Formula & Symmetry & System & Functional & Remark & Result \\
\hline
hexagonal Be$_4$TeO$_7$ & P6$_3$mc & temperature: 300 & Boltzmann equation in the hybrid HSE06 & - & mean lattice thermal conductivity in HSE06 at 300 K 59.0 W/(m K); lattice thermal conductivity in its worst direction at 300 K by the Boltzmann equation in HSE06 52.17 W/(m K); ratio of the best direction's lattice thermal conductivity to the worst's at 300 K by the Boltzmann equation in HSE06 1.20; mean width of the phonons, as a share of their frequency, at 300 K by the Boltzmann equation in HSE06 0.30 %; share of the lattice thermal conductivity that is tunnelling between modes at 300 K by the Boltzmann equation in HSE06 1.00 % \\
monoclinic copper(II) tantalate (CuTa$_2$O$_6$) & P2$_1$/c & temperature: 300 & Boltzmann equation in the hybrid HSE06 & without scattering by spins & mean lattice thermal conductivity in HSE06 at 300 K 4.18 W/(m K); lattice thermal conductivity in its worst direction at 300 K by the Boltzmann equation in HSE06 3.94 W/(m K); ratio of the best direction's lattice thermal conductivity to the worst's at 300 K by the Boltzmann equation in HSE06 1.15 \\
orthorhombic Ni$_2$(SeO$_3$)F$_2$ & Pnma & temperature: 300 & Boltzmann equation in the hybrid HSE06 & without scattering by spins & mean lattice thermal conductivity in HSE06 at 300 K 6.22 W/(m K); lattice thermal conductivity in its worst direction at 300 K by the Boltzmann equation in HSE06 5.25 W/(m K); ratio of the best direction's lattice thermal conductivity to the worst's at 300 K by the Boltzmann equation in HSE06 1.47 \\
orthorhombic MgGa$_2$GeN$_4$ & Cmc2$_1$ & temperature: 300 & Boltzmann equation in the hybrid HSE06 & - & mean lattice thermal conductivity in HSE06 at 300 K 88.6 W/(m K); lattice thermal conductivity in its worst direction at 300 K by the Boltzmann equation in HSE06 82.31 W/(m K); ratio of the best direction's lattice thermal conductivity to the worst's at 300 K by the Boltzmann equation in HSE06 1.20; mean width of the phonons, as a share of their frequency, at 300 K by the Boltzmann equation in HSE06 0.41 %; share of the lattice thermal conductivity that is tunnelling between modes at 300 K by the Boltzmann equation in HSE06 0.28 % \\
TlCuF6 & R-3 & temperature: 300 & Boltzmann equation in the hybrid HSE06 & without scattering by spins & mean lattice thermal conductivity in HSE06 at 300 K 4.3 W/(m K); lattice thermal conductivity in its worst direction at 300 K by the Boltzmann equation in HSE06 3.75 W/(m K); ratio of the best direction's lattice thermal conductivity to the worst's at 300 K by the Boltzmann equation in HSE06 1.47 \\
rhombohedral Mg$_3$ZnTi$_4$O$_{12}$ & R3 & temperature: 300 & Boltzmann equation in the hybrid HSE06 & - & mean lattice thermal conductivity in HSE06 at 300 K 6.2 W/(m K); lattice thermal conductivity in its worst direction at 300 K by the Boltzmann equation in HSE06 5.79 W/(m K); ratio of the best direction's lattice thermal conductivity to the worst's at 300 K by the Boltzmann equation in HSE06 1.09; mean width of the phonons, as a share of their frequency, at 300 K by the Boltzmann equation in HSE06 2.46 %; share of the lattice thermal conductivity that is tunnelling between modes at 300 K by the Boltzmann equation in HSE06 13.60 % \\